Simulation summary

When Nb<sub>2</sub>TiVS<sub>6</sub>O<sub>2</sub> (No. 12) is calculated with r2SCAN, the volume is 17.5 Å^3/atom.
We ran MS-PBEl on ordered Zr<sub>0.5</sub>Ti<sub>0.5</sub>Sb(100) surface (No. 4) (t<sub>film</sub> = 11.0 Å) and found that its work function is 3.91 eV.
When Fe<sub>3</sub>Co<sub>2</sub>Ni(11-20) surface (No. 156) (t<sub>film</sub> = 4.9 Å) is calculated with PBEsol (remark: not the ground state), the net magnetic moment μ is 2.04 μB/atom.
When the (11-20) surface of Ni3N (P6322) (4.5 Å film) is calculated with PET-OMat-S (machine-learned potential), the surface energy γ is 1.81 J/m².
When BeCdSn<sub>2</sub>As<sub>4</sub>(100) surface (No. 82) (t<sub>film</sub> = 14.5 Å) is calculated with PET-OMat-S+D3(BJ) (machine-learned potential), the surface energy γ is 0.85 J/m².
When GdRhSi(110) surface (No. 62) (t<sub>film</sub> = 7.3 Å) is calculated with HISS, the work function is 3.54 eV.
When an Al dopant on a Mg site (Al<sub>Mg</sub>) in MgYCu (No. 57) (1 in every 8 substituted) is calculated with SG4, the ΔE<sub>sub</sub> is -0.70 eV.
We ran r2SCAN on CoPt<sub>3</sub>Al<sub>4</sub> (No. 146) and found that its bulk modulus B<sub>0</sub> is 196 GPa.
We ran HSE06 on the (11-20) surface of CsAuF6 (R-3m) (4.0 Å film) and found that its ionization energy is 10.17 eV.
We ran MACE-MPA-0 (machine-learned potential) on CaZnSiGeN<sub>4</sub> (No. 82) and found that its volume is 12.2 Å^3/atom.
We ran LDA on VWGe<sub>4</sub> (No. 12) and found that its DOS within ~0.2 eV of E<sub>F</sub> is 0.390 states/eV per atom.
We ran HSE06 on neutral Co on the Al site (Co<sub>Al</sub>) (site 1 of 7) in CoAl<sub>3</sub> (No. 2) (32 atoms/cell) and found that its DOS within ~0.4 eV of E<sub>F</sub> is 0.181 states/eV per atom, its spin polarization near the Fermi level is 2.39 %, its net magnetic moment of the simulation cell (spin only) is 3.906 μB and its maximum atom-resolved spin moment is 1.794 μB.
When CaMg<sub>5</sub>Pt<sub>6</sub>(010) surface (No. 65) (t<sub>film</sub> = 19.1 Å) is calculated with r2SCAN, the work function is 4.04 eV.
When Ca2MgAg3 (P-3m1) is calculated with r2SCAN, the E<sub>form</sub> is -0.24 eV per atom.
When TiRh<sub>2</sub>Al<sub>3</sub>(110) surface (No. 123) (t<sub>film</sub> = 4.2 Å) is calculated with SOGGA (remark: doubtful: it includes the strain energy of another functional's geometry), the surface energy γ is 2.15 J/m².
We ran PBEsol on an In dopant on a Pd site (In<sub>Pd</sub>) in Fe<sub>2</sub>RhPd (No. 123) (1 in every 8 substituted) and found that its ΔE<sub>sub</sub> is 0.31 eV.